Computed values

LDA run on rhombohedral LiCaTeI (space group R3m, no. 160) finished: enthalpy of formation = -1.46 eV per atom
PBEsol run on rhombohedral KAg2BiCl6 (space group R-3, no. 148) finished: enthalpy of formation = -1.01 eV per atom
r²SCAN run on SrBaCu2As2 (space group P-3m1) finished: enthalpy of formation = -0.93 eV per atom
r2SCAN+rVV10 run on tetragonal La2Zr2O5Te2 (space group I4/mmm, no. 139) finished: enthalpy of formation = -3.17 eV per atom